First-principles data

1. cesium scandium telluride (Cs₂Sc₆Te₉) [P-62m]: r2SCAN+rVV10 V/N 33.3 Å³ per atom
2. ZnAlIO₆ [P-31c]: r²SCAN modulus of elasticity in shear 69 GPa, Young's modulus E 178 GPa
3. Cs₂S₃O₁₀ [P-1]: HSE06 calculated Eg 7.23 eV
4. strontium calcium tungsten oxide (SrCa₂WO₆) [R3], (11-20) slab, against: GaN: HSE06, as a correction to r2SCAN (remark: a learned potential puts a cut that couldn't be used 0.24 J/m² lower) HSE06 depth of the valence band maximum below the vacuum level 7.49 eV, electron affinity (EA) from the HSE06 hybrid functional 2.50 eV
5. Cs6KBi3F20 [Fmm2], (310) surface: r2SCAN+rVV10 surface energy γ 0.25 J/m2
6. indium niobium fluoride (InNbF₈) [P-1]: optB86b-vdW mass per unit volume 3.60 g/cm3, formation energy ΔEcp relative to the most competing phases 13 meV atom⁻¹
7. LiNb8O10 [Pmm2]: HSE06 calculated Eg 0.00 eV
8. niobium palladium sulfide (Nb₂PdS₄) [R-3m]: r2SCAN+rVV10 bulk modulus K 63 GPa
9. Hf6Sb2N [P21212]: r2SCAN, with faces that a learned potential relaxed and DFT didn't formation energy of a 5 nm nanoparticle from MLIP-relaxed slabs (no DFT relaxation) -0.451 eV atom⁻¹
10. GeSi₂O₆ [C2/c]: r²SCAN mass per unit volume 3.82 g/cm3, formation energy ΔEcp relative to the most competing phases 75 meV atom⁻¹, cohesive energy per atom 5.88 eV atom⁻¹
11. Ta₄Rh₉Pt₇ intermetallic [Pm], (11-1) slab: r²SCAN surface energy γ 2.29 J/m2
12. η-Ti₄Cu₂O: r²SCAN mass per unit volume 6.02 g/cm3, formation energy ΔEcp relative to the most competing phases -37 meV atom⁻¹, cohesive energy per atom 5.17 eV atom⁻¹, density of states at the Fermi level 0.57 per eV per atom
13. hafnium tin oxide (HfSn₄O₆) [P-42₁c]: HSE06 calculated minimum direct energy gap 3.14 eV
14. CsTh₂Co₂Ni₄Si₄As₂ [I4/mmm]: r²SCAN (remark: the magnetic order is undecided) magnetic moment per atom 0.12 μB/atom
15. zinc nickel oxide (ZnNi₄O₆) [Cmcm]: r²SCAN maximum magnetic moment on an individual atom 1.59 μ_B, magnetic polarization J 0.00 T, absolute spin polarisation at the Fermi level 0.00 %, lowest energy among non-FM spin configurations, referenced to FM -55 meV per magnetic atom
16. Cu₁₂Al intermetallic [Im-3]: r²SCAN calculated Eg 0.00 eV
17. FePtGa [P63/mmc]: r²SCAN maximum magnetic moment on an individual atom 3.16 μ_B, magnetic polarization J 0.85 T, absolute spin polarisation at the Fermi level 47 %, lowest energy among non-FM spin configurations, referenced to FM 39 meV per magnetic atom
18. Zr₅Pt₂In₄ intermetallic [Pnma], (011) slab: r²SCAN surface energy γ 1.49 J/m2
19. titanium diphosphide(110) [I4/mcm]: r²SCAN surface energy γ 1.23 J/m2
20. LiCa3ErO5 [Cc]: a search for hops corrected in HSE06 (with a learned potential, which alone relaxed some or all structures) HSE06 migration barrier of interstitial Cu along the lowest-energy path 1.39 eV
21. Cd₂(OH)₂ClF(010) [Pmc2₁], against: Si: band alignment (HSE06, as a correction to r2SCAN+rVV10) HSE06 electron injection barrier from silicon at the most stable face 0.41 eV, HSE06 hole injection barrier from silicon at the most stable surface 2.57 eV, lowest barrier to carrier injection from silicon with the HSE06 hybrid functional 0.41 eV
22. hafnium gallium lead carbide (Hf₆Ga₂Pb₃C₃) [R-3m]: r²SCAN formation energy from the elements -0.67 eV atom⁻¹
23. Ba₁₂HfO₈(O₂)₆ [I4/mmm]: r²SCAN bulk modulus K 80 GPa
24. Ca₃Ge₇Si₅O₂₇ [P1], Cr_Ge: r2SCAN, against HSE06's band edges donor energy level below the bottom of the conduction band 3.40 eV, acceptor ionization energy 3.20 eV, distance of the deepest charge transition level from the closer band edge 2.28 eV